Calculated properties

According to r2SCAN+U, tetragonal Al$_{2}$O$_{4}$V (P4$_{1}$22, No. 91) has a largest site-resolved magnetic moment of 2.13 μB, a saturation magnetisation μ_0M_s of 0.00 T and a magnetic energy difference ΔE = E$_{other}$ − E$_{FM}$ (lowest-energy other order) of -237 meV per magnetic atom.

According to r²SCAN, orthorhombic FeInPd$_{3}$ (Cmmm, No. 65) (remark: the magnetic order is undecided) has a largest site-resolved magnetic moment of 3.44 μB, a saturation magnetisation μ_0M_s of 0.57 T, a spin polarization ratio at the Fermi energy (absolute value) of 39 % and a magnetic energy difference ΔE = E$_{other}$ − E$_{FM}$ (lowest-energy other order) of 4 meV per magnetic atom.

According to r²SCAN, monoclinic LaN$_{8}$Zr$_{5}$ (P2$_{1}$/m, No. 11) (remark: the magnetic order is undecided) has a largest site-resolved magnetic moment of 0.26 μB, a saturation magnetisation μ_0M_s of 0.05 T, a spin polarization ratio at the Fermi energy (absolute value) of 41 % and a magnetic energy difference ΔE = E$_{other}$ − E$_{FM}$ (lowest-energy other order) of 0.0 meV per magnetic atom.

According to r2SCAN+rVV10, rhombohedral Ba$_{2}$CeN$_{2}$ (R$\bar{3}$m, No. 166) has a largest site-resolved magnetic moment of 0.52 μB, a saturation magnetisation μ_0M_s of 0.00 T, a spin polarization ratio at the Fermi energy (absolute value) of 0.00 % and a magnetic energy difference ΔE = E$_{other}$ − E$_{FM}$ (lowest-energy other order) of -8 meV per magnetic atom.

At the r2SCAN+rVV10 level, hexagonal Cs$_{15}$O$_{4}$Te$_{3}$ (P6$_{3}$/mmc, No. 194) (remark: the magnetic order is undecided) shows a largest site-resolved magnetic moment of 0.01 μB, a saturation magnetisation μ_0M_s of 0.01 T and a spin polarization ratio at the Fermi energy (absolute value) of 4 %.

According to r2SCAN+rVV10, CoSe (F-43m) has a largest site-resolved magnetic moment of 2.21 μB, a saturation magnetisation μ_0M_s of 0.00 T and a magnetic energy difference ΔE = E$_{other}$ − E$_{FM}$ (lowest-energy other order) of -204.5 meV per magnetic atom.

At the r²SCAN level, orthorhombic CdH$_{2}$O$_{6}$V$_{2}$ (Pnma, No. 62) shows a largest site-resolved magnetic moment of 0.76 μB, a saturation magnetisation μ_0M_s of 0.21 T and a magnetic energy difference ΔE = E$_{other}$ − E$_{FM}$ (lowest-energy other order) of 2 meV per magnetic atom.

At the r2SCAN+U level, tetragonal Ba$_{3}$Fe$_{2}$O$_{7}$ (I4/mmm, No. 139) (remark: the magnetic order is undecided) shows a largest site-resolved magnetic moment of 3.53 μB, a saturation magnetisation μ_0M_s of 0.56 T, a spin polarization ratio at the Fermi energy (absolute value) of 100 % and a magnetic energy difference ΔE = E$_{other}$ − E$_{FM}$ (lowest-energy other order) of 1 meV per magnetic atom.

At the r²SCAN level, MnScN (P4/mmm) (remark: the magnetic order is undecided) shows a largest site-resolved magnetic moment of 3.79 μB, a saturation magnetisation μ_0M_s of 0.21 T, a spin polarization ratio at the Fermi energy (absolute value) of 37 % and a magnetic energy difference ΔE = E$_{other}$ − E$_{FM}$ (lowest-energy other order) of -196 meV per magnetic atom.

According to r²SCAN, tetragonal C$_{3}$Mn$_{6}$Sn$_{2}$ (P4$_{2}$/m, No. 84) has a largest site-resolved magnetic moment of 2.99 μB, a saturation magnetisation μ_0M_s of 1.23 T, a spin polarization ratio at the Fermi energy (absolute value) of 33 % and a magnetic energy difference ΔE = E$_{other}$ − E$_{FM}$ (lowest-energy other order) of 45 meV per magnetic atom.

According to r²SCAN, rhombohedral P$_{8}$U$_{3}$Zr$_{4}$ (R$\bar{3}$m, No. 166) has a largest site-resolved magnetic moment of 1.92 μB, a saturation magnetisation μ_0M_s of 0.24 T, a spin polarization ratio at the Fermi energy (absolute value) of 46 % and a magnetic energy difference ΔE = E$_{other}$ − E$_{FM}$ (lowest-energy other order) of 12 meV per magnetic atom.

According to r²SCAN, TaFeAl (Imma) has a largest site-resolved magnetic moment of 2.25 μB, a saturation magnetisation μ_0M_s of 0.00 T, a spin polarization ratio at the Fermi energy (absolute value) of 0.00 % and a magnetic energy difference ΔE = E$_{other}$ − E$_{FM}$ (lowest-energy other order) of -17 meV per magnetic atom.

At the r²SCAN level, orthorhombic CuMoO$_{4}$ (Cmcm, No. 63) shows a largest site-resolved magnetic moment of 0.70 μB, a saturation magnetisation μ_0M_s of 0.00 T and a magnetic energy difference ΔE = E$_{other}$ − E$_{FM}$ (lowest-energy other order) of -4 meV per magnetic atom.

According to r2SCAN+U, triclinic Ba$_{4}$Mn$_{4}$NO$_{27}$P$_{8}$ (P1, No. 1) has a largest site-resolved magnetic moment of 4.17 μB, a saturation magnetisation μ_0M_s of 0.18 T and a magnetic energy difference ΔE = E$_{other}$ − E$_{FM}$ (lowest-energy other order) of -1.5 meV per magnetic atom.

According to r2SCAN+rVV10, CsBaTa₃Ru₈In₂Sn₅ (Pmm2, orthorhombic) (remark: the magnetic order is undecided) has a largest site-resolved magnetic moment of 0.07 μB, a saturation magnetisation μ_0M_s of 0.02 T and a spin polarization ratio at the Fermi energy (absolute value) of 25 %.

At the r2SCAN+D4 level, Ta3MoS6 (P6322) shows a largest site-resolved magnetic moment of 0.64 μB, a saturation magnetisation μ_0M_s of 0.00 T, a spin polarization ratio at the Fermi energy (absolute value) of 0.00 % and a magnetic energy difference ΔE = E$_{other}$ − E$_{FM}$ (lowest-energy other order) of -9 meV per magnetic atom.